| Compound | Space group | Theory | Magnetization M [Bohr magnetons per atom] |
|---|---|---|---|
| AlSiCN | Pna21 | DFT (r2SCAN) | 0.00 |